Mn2CrSn (F-43m) was studied in PET-OMat-S (machine-learned potential), where its bulk modulus B0 equals 76 GPa. Within HSE06, CoFeTaSi (#216) is found to have a bulk modulus B0 of 235 GPa. Within SevenNet-0 (machine-learned potential), Hf3C2P (#164) is found to have a bulk modulus B0 of 179 GPa. Within PBEsol, HfZn2O4 (#65) is found to have a bulk modulus B0 of 170 GPa. Within PET-OMAD-S (machine-learned potential), Ga2TiHfZr8 (#139) is found to have a bulk modulus B0 of 90 GPa. LaBaTe2 (#123) was studied in PBEsol, where its bulk modulus B0 equals 46 GPa. Within HSE06, RbCsH2I4 (#97) is found to have a bulk modulus B0 of 8 GPa. Within PBEsol, AlHf2TaB8 (#191) is found to have a bulk modulus B0 of 246 GPa. BaRuP (P4/nmm) was studied in MACE-MPA-0 (machine-learned potential), where its bulk modulus B0 equals 35 GPa. Within PBEsol, TiSi5C6 (#156) is found to have a bulk modulus B0 of 211 GPa. Within PBEsol, Cd2Rb2F4BrCl (#107) is found to have a bulk modulus B0 of 31 GPa. CuIrLa (#187) was studied in PBEsol, where its bulk modulus B0 equals 111 GPa. AlZnNi3Ca (#10) was studied in HISS, where its bulk modulus B0 equals 107 GPa. Within HSE06, CoPtIrTi (#47) is found to have a bulk modulus B0 of 280 GPa. Within PBEsol, LaY2ZrO (P4/mmm) is found to have a bulk modulus B0 of 77 GPa. Tl2YLaS4 (#10) was studied in PBEsol, where its bulk modulus B0 equals 48 GPa. BiHgAs (#160) was studied in PBEsol, where its bulk modulus B0 equals 25 GPa. Within LDA, IrNbSi (#216) is found to have a bulk modulus B0 of 227 GPa. Within PET-OMat-S (machine-learned potential), Ga3Ni3Ir3Mg2Li (#44) is found to have a bulk modulus B0 of 151 GPa. Within PET-OMAD-S (machine-learned potential), Pb3S2Se (#71) is found to have a bulk modulus B0 of 52 GPa. Within PET-OMat-S (machine-learned potential), Zn3SeTe2 (P3m1) is found to have a bulk modulus B0 of 45 GPa. Within PBEsol, In4PAs3 (#115) is found to have a bulk modulus B0 of 58 GPa. Within PET-OMat-S (machine-learned potential), MoTa2 (#129) is found to have a bulk modulus B0 of 207 GPa. Within PBEsol, ZnAgIn (P4/nmm) is found to have a bulk modulus B0 of 79 GPa.